Calculated properties

r²SCAN+rVV10//rev-vdW-DF2 predicts that Si₂Cl₆* → 2 SiCl₃* on Cl-precovered, Si-terminated CoSi₂(111) (8.1 Cl nm⁻²) (1.12 nm² cell) (remark: the same calculation in rev-vdW-DF2 missed its lab check on clean surfaces' barriers; the surface itself rearranges; the barrier may be too high, as the path starts above the reactants' lowest state; the layer rearranges into a higher form than its reference, and a lower one may exist; only an estimate, as no saddle converged; further bonds break past the saddle) has a forward activation barrier from the adsorbed reactant of 6.16 eV.
r²SCAN+rVV10//rev-vdW-DF2 gives HCHO* dissociation to CH₂* + O* on Br/Mo(110) with 6.2 Br atoms/nm² (1.12 nm² cell) (remark: the same calculation in rev-vdW-DF2 missed its lab check on clean surfaces' barriers) a forward activation barrier from the adsorbed reactant of 0.32 eV, an Ea,rev (from separately adsorbed products) of 2.24 eV and a ΔETS relative to the clean surface (gas-phase reference for both) of 0.56 eV.
rev-vdW-DF2 gives the reaction Ru(CH2CHCHCH2)(PhEt)* → Ru(cyclo[C(CHCH3)CHCHCHCHCH])(CH2CHCHCH2)* + H* on Ru(0001) precovered with 7.5 CO per nm² (1.59 nm² cell, PhEt: ethylbenzene) (remark: this method missed its lab check on clean surfaces' barriers; an adsorbate's ring lies on the surface, and has nearly left its metal; an adsorbed state may be short-lived) a forward activation barrier from the adsorbed reactant of 0.66 eV.
RPBE//rev-vdW-DF2 gives loss of one F atom from adsorbed AlFI₂ to the surface, forming AlI₂* and F*, on Al-terminated Ni₂Al₃(101̄1) a forward activation barrier from the adsorbed reactant of 0.43 eV and a saddle-point energy with respect to the gaseous reactant of -1.52 eV.
rev-vdW-DF2 gives the reaction AlCpCl* → Al(Cp)* + Cl* on Al-terminated D023-ZrAl3(110) (remark: this method missed its lab check) a forward activation barrier from the adsorbed reactant of 0.16 eV.
RPBE//rev-vdW-DF2 gives NH₃* → NH₂* + H* on Cp-precovered Ir(111) (1.9 Cp/nm²) (1.61 nm² cell) (remark: the layer has a lower arrangement that the search missed) a forward activation barrier from the adsorbed reactant of 1.20 eV.
RPBE//rev-vdW-DF2 gives C₂H₅* → CH₃* + CH₂* on the Al/Cu-terminated η2-CuAl(001) surface, indexed with b < c < a a forward activation barrier from the adsorbed reactant of 2.41 eV.
rev-vdW-DF2 predicts that Rh(CH₂CHCH₂)(CO)₂* → Rh(CO)₂* + CH₂CHCH₂* on NH-precovered Rh(211) (7.5 NH/nm²) (1.07 nm² cell) (remark: this method missed its lab check on clean surfaces' barriers; the layer rearranges into a higher form than its reference, and a lower one may exist) has a forward activation barrier from the adsorbed reactant of 0.45 eV and a saddle-point energy with respect to the gaseous reactant of -1.76 eV.
r²SCAN+rVV10//rev-vdW-DF2 gives the TiSi₂(111) surface reaction Si₂Cl₆* → SiCl₂SiCl₃* + Cl* (C54 structure, Si-terminated slab, 8.8 at./nm² of preadsorbed Br) (1.36 nm² cell) (remark: the same calculation in rev-vdW-DF2 missed its lab check on clean surfaces' barriers; the surface itself rearranges; the layer rearranges into a lower form than its reference; the layer has a lower arrangement that the search missed; the barrier may be too high, as the path starts above the reactants' lowest state; counts from the reactant's rearranged layer; the top may be too high, as its layer is in a higher form than the reactant's; the search may have missed a lower arrangement of the layer; may include a further rebuilding of the surface; the layer is metastable; the barrier may be too low, as DFT didn't follow the whole path) a forward activation barrier from the adsorbed reactant of 3.42 eV.
optB88-vdW//rev-vdW-DF2 predicts that the bond-breaking step SiH₃SiH* → SiH₃* + SiH* on the Mo/Si-terminated (110) slab of tetragonal MoSi₂ (remark: the same calculation in rev-vdW-DF2 missed its lab check) has a forward activation barrier from the adsorbed reactant of 0.56 eV.
RPBE//rev-vdW-DF2 predicts that the reaction NiCp(NO)* → Ni(NO)* + (Cp)* on Ni/Si-terminated NiSi(111) precovered with 7.8 Ni per nm² (1.16 nm² cell) has a forward activation barrier from the adsorbed reactant of 0.29 eV and a saddle-point energy with respect to the gaseous reactant of -1.22 eV.
RPBE//rev-vdW-DF2 predicts that the reaction AlH2(EtCp)* → AlH(EtCp)* + H* on Al-terminated NiAl(100) (remark: an adsorbate's ring lies on the surface, and has nearly left its metal) has a forward activation barrier from the adsorbed reactant of 0.68 eV.